Computed values

1. cubic CsFe(CN)<sub>3</sub> in Fm-3m, No. 225: r²SCAN E<sub>form</sub> -0.22 eV/atom
2. monoclinic Cs<sub>2</sub>Sn<sub>3</sub>Cl<sub>8</sub> in C2/m, No. 12: r2SCAN+rVV10 E<sub>form</sub> -1.53 eV/atom
3. monoclinic Ag<sub>3</sub>PuCl<sub>8</sub> in C2/m, No. 12: r2SCAN+rVV10 E<sub>form</sub> -1.24 eV/atom
4. triclinic NaLi<sub>2</sub>NpBr<sub>8</sub> in P-1, No. 2: r2SCAN+rVV10 E<sub>form</sub> -1.48 eV/atom
5. hexagonal YMgIn in P-62m, No. 189: r²SCAN E<sub>form</sub> -0.52 eV/atom
6. tetragonal Mn<sub>2</sub>CuAu<sub>9</sub> in P4/mmm, No. 123: r²SCAN E<sub>form</sub> -0.14 eV/atom
7. ScAuGa in P-62m: r²SCAN E<sub>form</sub> -0.80 eV/atom
8. orthorhombic CsK<sub>2</sub>GaBi<sub>2</sub> in Ibam, No. 72: r2SCAN+rVV10 E<sub>form</sub> -0.43 eV/atom